Crystal; Case; Method; Remark; Electron energy at the peak of the ionization cross section [eV]
gaseous Te(NH2)(NEt2); name: amido(diethylamido)tellurium; binary-encounter-Bethe (BEB) theory on Hartree-Fock orbitals with an ωB97M-V threshold; not checked against measurements; 71
gaseous SnMe3(tBu); name: (tert-butyl)trimethyltin; binary-encounter-Bethe (BEB) theory on G0W0 levels//ωB97X-D3(BJ); not checked against measurements; 68
gaseous InCl2I; name: dichloroiodoindium; binary-encounter-Bethe (BEB) theory on G0W0 levels//ωB97X-D3(BJ); not checked against measurements; 66
gaseous BCl3(SMe2); name: trichloro(dimethyl sulfide)boron; binary-encounter-Bethe (BEB) theory on G0W0 levels//ωB97X-D3(BJ); not checked against measurements; 68
gaseous SiF2Cl; name: chlorodifluorosilyl radical; binary-encounter-Bethe (BEB) theory on G0W0 levels//ωB97X-D3(BJ); not checked against measurements; 88
gaseous pyrrolidine; -; binary-encounter-Bethe (BEB) theory on G0W0 levels//ωB97X-D3(BJ); not checked against measurements; 74
gaseous Al(acac)3; name: tris(acetylacetonato)aluminium; binary-encounter-Bethe (BEB) theory on G0W0 levels//ωB97X-D3(BJ); not checked against measurements; 78
gaseous n-C3F7OCH3; name: heptafluoropropyl methyl ether; binary-encounter-Bethe (BEB) theory on G0W0 levels//ωB97X-D3(BJ); not checked against measurements; 112
gaseous SiMe2(OiPr); name: isopropoxodimethylsilicon; binary-encounter-Bethe (BEB) theory on G0W0 levels//ωB97X-D3(BJ); not checked against measurements; 72
gaseous In(allyl)Me; name: (allyl)(methyl)indium; binary-encounter-Bethe (BEB) theory on G0W0 levels//ωB97X-D3(BJ); not checked against measurements; 70
gaseous Si(NSi2H6); name: (disilylamido)silicon; binary-encounter-Bethe (BEB) theory on G0W0 levels//ωB97X-D3(BJ); not checked against measurements; 60
gaseous SiH2FBr; name: bromofluorosilane; binary-encounter-Bethe (BEB) theory on G0W0 levels//ωB97X-D3(BJ); not checked against measurements; 72
gaseous InCl(NH2); name: amidochloroindium; binary-encounter-Bethe (BEB) theory on G0W0 levels//ωB97X-D3(BJ); not checked against measurements; 72
gaseous SiH3(NsBu2); name: (di-sec-butylamino)silane (DSBAS); binary-encounter-Bethe (BEB) theory on G0W0 levels//ωB97X-D3(BJ); not checked against measurements; 71
gaseous Zn(SiH3)2; name: bis(silyl)zinc; binary-encounter-Bethe (BEB) theory on G0W0 levels//ωB97X-D3(BJ); not checked against measurements; 60
gaseous SnCl2(C2H4); name: dichloro(ethylene)tin; binary-encounter-Bethe (BEB) theory on G0W0 levels//ωB97X-D3(BJ); not checked against measurements; 64
gaseous GeMe2(SiH3); name: dimethyl(silyl)germanium; binary-encounter-Bethe (BEB) theory on G0W0 levels//ωB97X-D3(BJ); not checked against measurements; 60
gaseous BMe(OtBu); name: (tert-butoxo)(methyl)boron; binary-encounter-Bethe (BEB) theory on G0W0 levels//ωB97X-D3(BJ); not checked against measurements; 74
gaseous Si(NEt2); name: (diethylamido)silicon; binary-encounter-Bethe (BEB) theory on G0W0 levels//ωB97X-D3(BJ); not checked against measurements; 67
gaseous SnCl4(PH3); name: tetrachloro(phosphine)tin; binary-encounter-Bethe (BEB) theory on G0W0 levels//ωB97X-D3(BJ); not checked against measurements; 65
gaseous MgPh2; name: diphenylmagnesium; binary-encounter-Bethe (BEB) theory on Hartree-Fock orbitals with an ωB97M-V threshold; not checked against measurements; 69
gaseous GeFBr3; name: tribromofluorogermane; binary-encounter-Bethe (BEB) theory on G0W0 levels//ωB97X-D3(BJ); not checked against measurements; 68
gaseous MgCp2(NH3); name: amminebis(cyclopentadienyl)magnesium; binary-encounter-Bethe (BEB) theory on G0W0 levels//ωB97X-D3(BJ); not checked against measurements; 68
gaseous Al(vinyl)2; name: divinylaluminium; binary-encounter-Bethe (BEB) theory on G0W0 levels//ωB97X-D3(BJ); not checked against measurements; 64